Calculated properties

According to MS-B86bl, tetragonal KSe$_4$S$_4$ in I$\bar{4}$, No. 82 (remark: doubtful: the cell and its end members may not have kept one structure) has an E$_{mix}$ (ref. KS$_8$ and KSe$_8$, both I$\bar{4}$m2) of 25.03 meV atom⁻¹.